First-principles data

Task: estimate the r²SCAN result for the H_i-V_Zn complex in sphalerite ZnSe (-1 charge state, C_3v configuration).
Answer: bond length H-Se (at the defect, 64-site cell, one k-point) 1.480 Å and net spin moment 0 μB